Computed values

Q: What does r²SCAN-L give for Hf3Ni4Si4 (Immm)?
A: The electronic DOS in a window of about ±0.4 eV centered on the Fermi energy is 0.370 states/eV per atom.